{"compound": "F-43m SiGe(110) with a F-43m AlAs(110) overlayer", "method": "HSE06", "remark": "not checked against measurements", "valence-band edge of AlAs above that of SiGe [eV]": -0.89, "conduction-band edge of AlAs above that of SiGe [eV]": 0.06}
{"compound": "crystalline Ti3ZrN4 gate electrode on ZrO2, interfacial oxygen 4.5 nm⁻²", "method": "r²SCAN", "remark": "a learned potential made the glass", "work function Φ of the detached electrode [eV]": 5.611}
{"compound": "crystalline Nb3ZrN4 gate electrode on ZrO2, interfacial oxygen 4.5 nm⁻²", "method": "r²SCAN with HSE06 band edges", "remark": "a learned potential made the glass; doubtful", "p-type barrier height [eV]": 3.343}
{"compound": "Al0.375Ga0.625As0.4375P0.5625/Al0.75Ga0.25As0.375P0.625 heterojunction on a (001) GaAs substrate", "method": "HSE06 + spin-orbit coupling", "conduction-band edge of Al0.75Ga0.25As0.375P0.625 above that of Al0.375Ga0.625As0.4375P0.5625 [eV]": -0.196, "valence-band edge of Al0.375Ga0.625As0.4375P0.5625 above that of Al0.75Ga0.25As0.375P0.625 [eV]": 0.234, "computed bandgap of Al0.375Ga0.625As0.4375P0.5625 [eV]": 1.834, "computed bandgap of Al0.75Ga0.25As0.375P0.625 [eV]": 1.872}
{"compound": "Cr3Si in contact with InGaAs2(110)", "method": "r²SCAN", "interfacial energy [J/m2]": 2.22}
{"compound": "F-43m ZnSe(110)/P63/m Si3N4(10-10) stack", "method": "r²SCAN+rVV10", "work of interfacial separation [J/m2]": 1.12, "shortest interatomic distance across the interface [Å]": 1.99, "interface dipole Δ [eV]": -0.52}
{"compound": "P42/mnm Ti2N(110)/I4/mmm TiAl3(112) stack", "method": "r²SCAN+rVV10", "work of interfacial separation [J/m2]": 3.09, "shortest interatomic distance across the interface [Å]": 2.57, "work function difference (Ti2N minus TiAl3) [eV]": -0.73}
{"compound": "F-43m BeS(110) with a P63/m Si3N4(10-10) overlayer", "method": "r²SCAN+rVV10 with HSE06 band edges", "valence-band edge of Si3N4 above that of BeS [eV]": -0.19, "conduction-band edge of Si3N4 above that of BeS [eV]": 1.52}